Formula  Space group  Case  Theory  Remark  Result  experimental value
Ru7Al  No. 225  [110]–[001] shear strain: +6.75%  DFT-r2SCAN  -  shearing stress 12.49 GPa  -
In2CuGeO5  P3m1  -  r2SCAN+rVV10  doubtful: the cells may be in different spin or electronic states, so their differences needn't come from the stated change  DOS within ~0.2 eV of E_F 0.374 states/eV per atom  -
Hg4P6N12S  No. 217  -  PET-OMat-S (machine-learned potential)  -  longitudinal acoustic velocity (polycrystalline average) 6.176 km s⁻¹; transverse elastic wave velocity in the polycrystal 3.261 km s⁻¹; θ_D from the mean sound velocity 452.5 K  -
BaGe3Te4  No. 6  ε_biax = +0.75% in the (100) plane  DFT (LDA)  -  calculated E_g (direct) 0.589 eV  -
CH4N2Te  No. 62  -  r2SCAN+D3(BJ)  -  volume per atom 13.6 Å3/atom  -
Ni3Te4  No. 12  fixed Sn3Te4 cell  DFT (LDA)  -  DOS within ~0.2 eV of E_F 0.746 states/eV per atom  -
ZrMnPt2  No. 119  magnetic configuration: parallel  DFT-PBEsol  -  volume per atom 15.8 Å3/atom  -
Co (cobalt)  No. 225  -  DFT-r2SCAN  -  magnetic moment 1.84 μ_B/atom  saturation moment per atom 1.7 μB (fcc, bulk phase value)
Co2Zn2Ni3  R3m  -  SevenNet-l3i5 (machine-learned potential)  -  bulk modulus 149 GPa  -
NaDyO2  No. 166  -  OFR2  -  magnetic moment 1.25 μ_B/atom  -
CH6F6N3Bi  No. 166  -  MS-B86bl  doubtful: it includes the strain energy of another functional's geometry  E_form -0.91 eV/atom  -
HfZr2Ru4Ge2Si2  Immm  on the lattice of HfZr2Ni4Ge2Si2  SOGGA  -  DOS within ~0.4 eV of E_F 0.533 states/eV per atom  -
Zn2Cd3SSe4  No. 44  -  PET-MAD-S 1.6+D3(BJ) (machine-learned potential)  -  bulk modulus 57 GPa  -
ScCr2AlO6  R3  +0.8% uniaxial strain along [0001]  rigid-ion Morse (force field)  -  volume per atom 10.0 Å3/atom  -
Sc8AsP3Se4  No. 166  -  MS0  -  DOS within ~0.4 eV of E_F 0.371 states/eV per atom  -
InGa7Te2Se6  P3m1  +0.8% biaxial strain in the (0001) plane  HSE06+D3  -  length of lattice vector a 3.897 Å; c-axis lattice parameter 33.46 Å; calculated density 5.024 g/cm3; average distance from each atom to its closest neighbor 2.513 Å; shortest Ga–X distance (X in the first shell) 2.446 Å; first-shell Ga bond distance (max.) 2.615 Å  -
TlPbSbBr6  No. 149  -  rSCAN  -  volume per atom 38.7 Å3/atom  -
hydrogen bromide phase III  -  (001) in-plane biaxial strain of +2.4%, no out-of-plane cell relaxation  rev-vdW-DF2  -  electron effective mass 0.38 m_0  -
K2RuF6  P-3m1  -  DFT (LDA)  -  DOS within ~0.2 eV of E_F 0.817 states/eV per atom; spin polarization near E_F -100 %; highest spin moment of any atom 1.354 μ_B  -
Pd3Sb  Pm-3m  on the lattice of Ni3Sb  DFT-PBEsol  -  DOS within ~0.2 eV of E_F 0.525 states/eV per atom; average v_F 4.824 10⁵ m/s; Hill shear modulus 135.2 GPa; VRH Young's modulus 374.9 GPa; second-order elastic constant C11 668.0 GPa; second-order elastic constant C12 488.3 GPa  -
BaCdNH  No. 186  -  DFT-PBEsol  -  onset energy of strong light absorption (abs. coeff. 10/μm) 2.390 eV; reflectance at 589 nm 29.46 %; index of refraction at 589 nm 3.348; imaginary part of the refractive index at 589 nm 0.283; imaginary part of the refractive index at 193 nm 1.416  -
NiRuF6  No. 149  -  PET-OMat-S (machine-learned potential)  -  volume per atom 12.2 Å3/atom  -
HfTiPt2S8  No. 10  -  rev-vdW-DF2  -  length of lattice vector a 8.003 Å; lattice parameter b 3.550 Å; c-axis lattice parameter 8.307 Å; calculated density 6.144 g/cm3; average distance from each atom to its closest neighbor 2.433 Å; lattice angle β of the conventional cell 91.55 degrees  -
Na6AsPS8  No. 6  +2% strain along [001], no Poisson relaxation  PBE0  -  calculated bandgap 4.13 eV  -